Q: What does rev-vdW-DF2 give for the reaction Mo(N(CH3)2)4(NH)* + H* → Mo(N(CH3)2)3(NH)* + HN(CH3)2* on Mo/N-terminated β-Mo2N(001)?
A: The Mo-N distance in the transition state (breaking bond) is 3.17 Å, the N-H distance in the transition state (forming bond) is 1.41 Å, the magnitude of the transition state's imaginary frequency (rigid slab) is 1122 cm-1, the net Bader charge on the adsorbate in the transition state is -1.19 e and the zero-point correction to the forward barrier is 0.00 eV.